DFT results

formula & symmetry & functional & density of states within about 0.4 eV of the Fermi level [states/eV per atom] \\
\hline
Ba$_{3}$Ga$_{2}$Al$_{3}$ & P6$_{3}$/mmc & r2SCAN+SOC & 0.405 \\